PET-OMAD-S (machine-learned potential) gives Al₂In₄P₂SbAs₃ (space group Pm, #6) a bulk elastic modulus of 57 GPa. DFT-HSE06 gives tetragonal SrHfO3 (space group I4/mcm) an a of 5.730 Å and a c-axis length of 8.255 Å. rVV10 gives Sn₂TaS₃Se₃ (space group P3m1, #156) a density of electronic states g(E) within roughly 0.4 eV on either side of the Fermi level of 0.282 states/eV per atom. DFT-PBEsol predicts that the (100) facet of AlCu₃Ti₂ (space group Cmmm, #65) (film thickness 4.1 Å) has a density of electronic states g(E) within roughly 0.2 eV on either side of the Fermi level of 1.081 states/eV per atom, a spin polarization around the Fermi energy of 11.46 % and a maximum local spin moment of 0.682 μB. DFT-PBEsol gives the (110) facet of InAgLa₄ (space group P4/mmm, #123) (film thickness 8.3 Å) a density of electronic states g(E) within roughly 0.2 eV on either side of the Fermi level of 1.465 states/eV per atom. DFT-HSE06 predicts that the neutral point defect v_Pd in PdTa₂C (space group R3̄m, #166) (supercell of 28 atoms) has a density of electronic states g(E) within roughly 0.4 eV on either side of the Fermi level of 0.426 states/eV per atom. DFT-r2SCAN gives the (010) facet of WScO₄ (space group Cmmm, #65) (film thickness 10.4 Å) a surface energy per unit area of 0.80 J m⁻². DFT-HSE06 gives the (100) surface of CsGaBr4 (space group Pnma) (12.2 Å film) an ionization potential (IP) of 7.65 eV. DFT-HSE06 predicts that the (112̄0) facet of Ga₃B₂P₃Sb₂ (space group R3m, #160) (film thickness 5.6 Å) has an E_vac − E_CBM of 4.50 eV. DFT-PBEsol gives the neutral point defect v_In (site 4 of 5) in AlIn₅N₆ (space group P3m1, #156) (supercell of 36 atoms) a M_tot per cell of 2.999 μB and a maximum local spin moment of 0.483 μB. DFT-HSE06 predicts that the (0001) facet of CoSr₃C₃N₃ (space group P6₃/m, #176) (film thickness 10.7 Å) has a calculated energy gap of 0.67 eV. r2SCAN+rVV10 predicts that the neutral point defect Cu_Ni in Cu₂Ni (space group P3̄m1, #164) (supercell of 27 atoms) has a density of electronic states g(E) within roughly 0.4 eV on either side of the Fermi level of 0.578 states/eV per atom, a spin polarization around the Fermi energy of -29.57 % and a maximum local spin moment of 0.377 μB. DFT-HSE06 gives the point defect Si_Ga in GaNb₃C₂ (space group P6₃/mmc, #194) (1 in every 8 substituted) a substitution energy of 0.26 eV. DFT-HSE06 predicts that the neutral point defect v_C in CoCaC₂O₆ (space group R3̄, #148) (supercell of 40 atoms) has a calculated largest eigenvalue gap in the neighborhood of the Fermi level of 2.244 eV, a calculated HOMO-LUMO gap of 0.254 eV, a M_tot per cell of 14 μB and a maximum local spin moment of 2.846 μB. HSE03 predicts that CaMgLa4Zn6 (space group I4/mmm) has a calculated energy gap of 0.00 eV. DFT-r2SCAN gives the point defect Na_Ba in RuLaBa₂O₆ (space group P1̄, #2) (1 in every 6 substituted) (remark: not the ground state) an a of 5.974 Å, a unit cell dimension b of 5.995 Å, a c-axis length of 5.977 Å, a mean distance between the dopant and its 12 nearest neighbours of 3.041 Å and a relative change in mean atomic volume of -1.429 %. DFT-r2SCAN gives the point defect Mo_Ti in InRhIrTi (space group I4̄m2, #119) (1 in every 8 substituted) (remark: doubtful) a M_tot per cell of 1.334 μB. DFT-r2SCAN gives lead hafnate (space group Ima2, #46) an a of 5.518 Å, a unit cell dimension b of 9.919 Å and a c-axis length of 5.543 Å. DFT-PBEsol predicts that the (010) facet of VCsSSe₂ (space group P1̄, #2) (film thickness 13.1 Å) has a density of electronic states g(E) within roughly 0.2 eV on either side of the Fermi level of 0.425 states/eV per atom and a maximum local spin moment of 0.000 μB. DFT (LDA) gives the neutral point defect In_Co in In₃Co₂Zr₃ (space group P31m, #157) (supercell of 24 atoms) a density of electronic states g(E) within roughly 0.4 eV on either side of the Fermi level of 0.585 states/eV per atom. BEEF-vdW gives the (101̄0) facet of SnNiSc (space group P6̄2m, #189) (film thickness 6.2 Å) (remark: doubtful: it includes the strain energy of another functional's geometry) a surface energy per unit area of 1.41 J m⁻². DFT-PBEsol predicts that the (0001) facet of RuBa₃N₃ (space group P6₃/m, #176) (film thickness 5.5 Å) has a vacuum work function of 2.28 eV. DFT-r2SCAN predicts that the point defect Se_Mg in akimotoite (magnesium metasilicate) (space group R3̄, #148) (1 in every 14 substituted) has an a of 4.753 Å, a c-axis length of 13.70 Å and a relative change in mean atomic volume of 1.974 %. DFT-HSE06 gives the (001) facet of PtRu₆Ta₅ (space group Immm, #71) (film thickness 19.0 Å) a vacuum work function of 4.68 eV.